Computed values

Formula & Symmetry & System & Method & Result \\
\hline
monoclinic Fe$_{5}$Pd$_{7}$ & C2/m, monoclinic & - & phonons alone in PBEsol, with the spins held in order, at 300 K & electron MFP for e-ph scattering ℓ$_{e}$-ph(300 K) 58.5 nm; intrinsic (phonon-limited) resistivity ρ at 300 K 3.41 μΩ cm \\
monoclinic Ag$_{2}$SeSnTe$_{3}$Zn & Cm, monoclinic & - & PBEsol & net spin moment 0.00 Bohr magnetons per atom \\
orthorhombic PdSeY$_{2}$ & Cmcm, orthorhombic & - & r2SCAN+rVV10 & ρ 6.53 g cm⁻³; decomposition energy (negative if stable) 14 meV per atom; E$_{coh}$ 5.43 eV/atom; density of states at the Fermi level 0.59 per eV per atom \\
BaP3 & C2/m & - & HSE06 & theoretical bandgap 1.20 eV \\
monoclinic chromium niobate & C2/m, monoclinic & - & r²SCAN & formation enthalpy -2.72 eV/atom \\
Ag3SbSe2S2 & C2 & - & HSE06 & volume 26.2 Å³/atom \\
tetragonal As$_{2}$NiU & P4/nmm, tetragonal & - & Meep, on r2SCAN & wire-grid polarizer extinction ratio at 365 nm 29.7 dB; optical transmission through the wire-grid polarizer (WGP) at 365 nm 65 % \\
monoclinic ordered Mg$_{0.4}$Hg$_{0.2}$Zn$_{0.4}$Se & C2, monoclinic & temperature: 300, grain: 20 & Boltzmann equation in r2SCAN & direction-averaged lattice contribution to the thermal conductivity at 300 K from Boltzmann transport theory at the r2SCAN level 2.52 W/(m·K); lattice thermal conductivity along the least conductive direction at 300 K (BTE, r2SCAN) 2.29 W/(m·K); κ$_{ph}$ anisotropy ratio (max/min, 300 K, r2SCAN-BTE) 1.21; average phonon linewidth-to-frequency ratio at 300 K from the Boltzmann transport equation with r2SCAN 1.72 %; ratio of coherence conductivity κ$_{c}$ to total lattice thermal conductivity κ$_{L}$ at 300 K (BTE with the r2SCAN functional) 4.17 %; average lattice thermal conductivity at 300 K for a grain size of 20 nm (r2SCAN) 0.86 W/(m·K) \\
triclinic GeLi$_{2}$O$_{4}$Rb$_{2}$ & P$\bar{1}$, triclinic & - & r2SCAN+rVV10 & ρ 4.04 g cm⁻³; decomposition energy (negative if stable) -30 meV per atom; E$_{coh}$ 4.29 eV/atom \\
orthorhombic BaPd & Cmcm, orthorhombic & - & r²SCAN & volume 30.6 Å³/atom \\
monoclinic zinc orthoarsenate & P2$_{1}$/c, monoclinic & gap: HSE06, wavelength: 589, thickness: 500 & r2SCAN with independent particles and HSE06's gap, at 589 nm & sub-direct-gap refractive index n(589 nm) 1.745; Δn at 589 nm (for hν < direct E$_{g}$) 0.037 \\
trigonal O$_{6}$SnTi$_{2}$ & P$\bar{3}$1m, trigonal & - & B3LYP, of the electrons alone, at long wavelengths & birefringence δ 0.238; refractive index n 2.292 \\